crystal; symmetry; method; unscreened plasma frequency [eV]; root mean square (RMS) electron velocity on the Fermi surface [×10⁵ m/s]; product of resistivity and mean free path [×10⁻¹⁶ Ω m²]; minimum plasma frequency [eV]; largest principal plasma frequency [eV]; ρ0λ along the best axis [×10⁻¹⁶ Ω m²]
CuRh; R-3m; r²SCAN; 7.01; 4.60; 5.51; 5.72; 7.57; 5.22
Au2In3PdY3; P-62m; r²SCAN; 3.75; 5.31; 19.3; 2.63; 5.32; 9.76
Al8Cu4Lu; I4/mmm; r²SCAN; 4.49; 6.67; 17.2; 4.43; 4.61; 15.9
CuIn4; I4/mmm; r²SCAN; 7.40; 12.4; 11.5; 6.45; 7.83; 10.3